{"compound": "hexagonal InGaO3", "space_group": "P63/mmc", "system": "sheared by +1.5% between the [0001] and [11-20] axes", "method": "PET-OMat-S (machine-learned potential)", "energy difference ΔE with respect to the unstrained lattice [meV atom⁻¹]": 0.737, "τ [GPa]": 1.310}
{"compound": "Mg2CdZnSe2S2", "space_group": "Cm", "method": "PBEsol", "G_VRH [GPa]": 18.24, "VRH-averaged elastic modulus E [GPa]": 49.40, "highest Gamma-point phonon wavenumber of the calculated cell [cm-1]": 341.9, "ΔH_mix relative to Mg2CdZnSe4 (Cm) and Mg2CdZnS4 (Cm) [meV atom⁻¹]": 3.055, "Poisson's ratio (Voigt–Reuss–Hill average)": 0.354, "v_L (polycrystal) [km/s]": 4.552}